DFT results

compound & symmetry & system & functional & remark & result \\
\hline
Pd3CuZn2 & P4/mmm, tetragonal & - & r2SCAN-L & - & density of states within about 0.4 eV of the Fermi level 0.284 states/eV per atom \\
Ba2InTe4 & P21/m, monoclinic & yttrium on the barium site (11-fold site), on 1 of 8 sublattice sites & r2SCAN meta-GGA & doubtful: the cells may differ in a second way, such as a distortion that only some of them made, so their differences needn't come from the stated change & density of states within about 0.4 eV of the Fermi level 0.127 states/eV per atom \\
Y2Co3Ge & P63/mmc, hexagonal & neutral vacant yttrium site, calculated in a cell of 36 atoms & DFT (PBEsol) & doubtful & density of states within about 0.4 eV of the Fermi level 1.109 states/eV per atom; spin polarisation near the Fermi level -0.82 %; net spin moment of the cell 0.326 μB; largest spin moment on one atom 0.660 μB \\
TiMoNi2Al4 & Pmm2, orthorhombic & neutral molybdenum antisite on the titanium site, calculated in a cell of 32 atoms & HSE06 hybrid DFT & - & density of states within about 0.4 eV of the Fermi level 0.417 states/eV per atom \\
Cr4ZnC2P & P-6m2, hexagonal & - & HSE12 & - & density of states within about 0.4 eV of the Fermi level 0.408 states/eV per atom \\
hP12-WB2 & P63/mmc & Ta substituting for W, 1 in 16 & DFT (PBEsol) & - & density of states within about 0.4 eV of the Fermi level 0.263 states/eV per atom \\
CoNi3B4 & Cm & - & DFT-LDA & - & density of states within about 0.4 eV of the Fermi level 0.393 states/eV per atom \\
D019 Fe3Sn & - & indium on the iron site, on 1 of 18 sublattice sites & HISS & doubtful: the cells may be in different spin or electronic states, so their differences needn't come from the stated change & density of states within about 0.4 eV of the Fermi level 0.228 states/eV per atom; spin polarisation near the Fermi level -13.34 %; net spin moment of the cell 49.62 μB; largest spin moment on one atom 3.211 μB \\
V2S & P4/nmm, tetragonal & - & vdW-DF2 & - & density of states within about 0.4 eV of the Fermi level 0.730 states/eV per atom \\
Ca5Bi3O12 & P-62m & neutral Bi vacancy, 40-atom cell & r2SCAN meta-GGA & - & density of states within about 0.4 eV of the Fermi level 0.265 states/eV per atom \\
Ti2IrGe2 & P4/mnc & neutral Ir vacancy, 40-atom cell & optB88-vdW & - & density of states within about 0.4 eV of the Fermi level 0.744 states/eV per atom \\
Ta3MoRh2Co2 & Fmm2 & - & DFT (PBEsol) & - & density of states within about 0.4 eV of the Fermi level 0.842 states/eV per atom; highest zone-centre vibration of the computed cell 247.0 cm⁻¹; energy of mixing from Mo2RhCo and Ta2RhCo in the Pmmm structure -9.825 meV/atom \\
Ag5InSn & C2/c, monoclinic & neutral tin antisite on the indium site, calculated in a cell of 28 atoms & HSE06 hybrid DFT & - & density of states within about 0.4 eV of the Fermi level 0.231 states/eV per atom \\
Ag3In4Sn & P3m1, trigonal & lead on the indium site (next to 3 Ag and 9 In), on 1 of 16 sublattice sites & r2SCAN+rVV10+SOC & doubtful & density of states within about 0.4 eV of the Fermi level 0.363 states/eV per atom \\
Ca2IrB & R3m & neutral B vacancy, 28-atom cell & HSE06 hybrid DFT & - & density of states within about 0.4 eV of the Fermi level 0.450 states/eV per atom \\
Cm3CdO4 & Pm-3m, cubic & - & LDA+U+SOC & not the ground state; doubtful & density of states within about 0.4 eV of the Fermi level 0.329 states/eV per atom \\
Mg9Si5 & P63/m, hexagonal & nickel on the silicon site (site 2 of 3), on 1 of 10 sublattice sites & DFT (PBEsol) & - & density of states within about 0.4 eV of the Fermi level 0.255 states/eV per atom \\
Ta5W2VC8 & Cm, monoclinic & - & DFT (PBEsol) & - & density of states within about 0.4 eV of the Fermi level 0.368 states/eV per atom \\
Rh6BSn4 & P63/mmc, hexagonal & gallium on the boron site, on 1 of 4 sublattice sites & DFT (PBEsol) & - & density of states within about 0.4 eV of the Fermi level 0.322 states/eV per atom \\
Mg2Rh3In & P4/mmm & Sn substituting for In, 1 in 4 & DFT-LDA & - & density of states within about 0.4 eV of the Fermi level 0.469 states/eV per atom \\
FeCo7 & Fm-3m, cubic & neutral vacant iron site, calculated in a cell of 32 atoms & TM & - & density of states within about 0.4 eV of the Fermi level 0.952 states/eV per atom; spin polarisation near the Fermi level -67.59 %; net spin moment of the cell 56.36 μB; largest spin moment on one atom 2.692 μB \\
Sc3Ni8Sn & Cm, monoclinic & neutral vacant nickel site (site 1 of 4), calculated in a cell of 36 atoms & r2SCAN+rVV10 & - & density of states within about 0.4 eV of the Fermi level 0.822 states/eV per atom \\
Sr3HfNb2O9 & P4/mmm, tetragonal & neutral vacant strontium site (site 2 of 2), calculated in a cell of 30 atoms & DFT (PBEsol) & - & density of states within about 0.4 eV of the Fermi level 0.167 states/eV per atom \\
Sr2Cu6As5 & I4/mmm, tetragonal & neutral vacant copper site (4-fold site), calculated in a cell of 26 atoms & DFT (PBEsol) & - & density of states within about 0.4 eV of the Fermi level 0.280 states/eV per atom \\
Y2Au2ZnHg2 & Cm, monoclinic & - & r2SCAN meta-GGA & - & density of states within about 0.4 eV of the Fermi level 0.499 states/eV per atom; energy of mixing from Y2Au2Zn3 and Y2Au2Hg3 in the C2/m structure -4.474 meV/atom \\
ScHfPd6 & P63/mmc, hexagonal & neutral vacant hafnium site, calculated in a cell of 32 atoms & DFT-LDA & - & density of states within about 0.4 eV of the Fermi level 0.666 states/eV per atom \\
La3HfBi5 & P63/mcm, hexagonal & zirconium on the lanthanum site, on 1 of 12 sublattice sites & r2SCAN meta-GGA & doubtful & density of states within about 0.4 eV of the Fermi level 0.303 states/eV per atom \\
Ti4BiSb3 & R3, rhombohedral & - & DFT (PBEsol) & - & density of states within about 0.4 eV of the Fermi level 0.625 states/eV per atom; energy of mixing from TiBi and TiSb in the P213 structure 6.211 meV/atom \\
La3YSc4Pt8 & I4/mmm, tetragonal & - & r2SCAN meta-GGA & - & density of states within about 0.4 eV of the Fermi level 0.669 states/eV per atom \\
UNi2P2 & I4/mmm, tetragonal & - & r2SCAN-L & - & density of states within about 0.4 eV of the Fermi level 0.877 states/eV per atom; spin polarisation near the Fermi level 32.10 %; largest spin moment on one atom 2.078 μB \\
Y8GeAs3Te3 & R-3m, rhombohedral & neutral carbon interstitial, calculated in a cell of 30 atoms & r2SCAN meta-GGA & - & density of states within about 0.4 eV of the Fermi level 0.311 states/eV per atom \\
CaLaPt4 & F-43m & neutral Ca vacancy, 24-atom cell & r2SCAN meta-GGA & - & density of states within about 0.4 eV of the Fermi level 0.575 states/eV per atom \\